Calculated properties

the gas-phase dissociation VO(OMe)3 → VO(OMe)2 + OCH3 by B2GP-PLYP-D3(BJ)//ωB97X-D3(BJ) (remark: not checked against measurements) => bond strength (BDE, 0 K) 4.09 eV
Ti<sub>5</sub>Si<sub>3</sub> (P6<sub>3</sub>/mcm), W dopant on a Ti site (W<sub>Ti</sub>), most stable of the symmetry-inequivalent sites by RPBE on r2SCAN geometries (remark: not checked against measurements) => solution energy of W relative to bulk W and bulk Ti 0.49 eV